DFT results

PtSbAs (space group P213) was studied in r²SCAN, where its total magnetic moment per atom equals 0.00 Bohr magnetons per atom.
Within r²SCAN+U, NiMnO₃ (space group R3c, #161) is found to have a total magnetic moment per atom of 0.20 Bohr magnetons per atom. Experiment gives NiMnO3 (R-3) a saturation moment per atom of 0.152 μB (0 K).
Within r²SCAN+rVV10, CsHf₁₁Bi₃ (space group C2/m, #12) is found to have a total magnetic moment per atom of 0.00 Bohr magnetons per atom.
LiTlCu2Cd2In2S8 (space group Pmm2) was studied in r²SCAN+rVV10, where its total magnetic moment per atom equals 0.00 Bohr magnetons per atom.
Within r²SCAN+rVV10, CsGeSe2 (space group C2/m) is found to have a total magnetic moment per atom of 0.00 Bohr magnetons per atom.
Ru3Ge4As3 (space group Im-3m) was studied in r²SCAN+rVV10, where its total magnetic moment per atom equals 0.00 Bohr magnetons per atom.
CdGeAs2 (space group Pmc21) was studied in r²SCAN, where its total magnetic moment per atom equals 0.00 Bohr magnetons per atom.
ThHf24Si7O64 (space group P-42m) was studied in r²SCAN, where its total magnetic moment per atom equals 0.00 Bohr magnetons per atom.
Within r²SCAN+rVV10, InHf₃S₆ (space group C2/m, #12) is found to have a total magnetic moment per atom of 0.00 Bohr magnetons per atom.
Within r²SCAN, MgPdAu₆ (space group Fm3̄m, #225) is found to have a total magnetic moment per atom of 0.00 Bohr magnetons per atom.
PbNi₁₉O₂₀ (space group P4/nmm, #129) was studied in r²SCAN+U, where its total magnetic moment per atom equals 0.00 Bohr magnetons per atom.
Within r²SCAN, BaPtSi3 (space group I4mm) is found to have a total magnetic moment per atom of 0.00 Bohr magnetons per atom.
RbLa₃Hf₄Ta₂Te₂O₂₄ (space group P3̄, #147) was studied in r²SCAN, where its total magnetic moment per atom equals 0.00 Bohr magnetons per atom.
Sc₂NiSb₂ (space group P4̄m2, #115) was studied in r²SCAN, where its total magnetic moment per atom equals 0.00 Bohr magnetons per atom.
PbMg₁₅Sb₈N₂₄ (space group P1, #1) was studied in r²SCANh, where its total magnetic moment per atom equals 0.00 Bohr magnetons per atom.
Within r²SCAN+rVV10, Ba₃GeTe (space group Pnma, #62) is found to have a total magnetic moment per atom of 0.00 Bohr magnetons per atom.